[DFT-r2SCAN] tetragonal AlK₂H₅ (P4/mmm): elastic shear modulus = 16 GPa, Young's modulus = 39 GPa
[PBEsol+DMFT at 600 K with U = 7.7 eV and a fixed double counting] rhombohedral NiCo (R3̄m), u: 7.7, double counting: fixed, bands: pbesol, kelvin: 600: relative DMFT spectral weight of the magnetic ions at the poorer gap edge (taken as 0 for no gap or a gap set by a wide band) = 0.00 %